{"compound": "1e15 cm⁻³ doped Al3GaP4 of thickness 0.8 µm", "method": "VASP (PBE)", "remark": "an upper limit", "log10 of the tunnelling current at breakdown [A/cm²]": -20}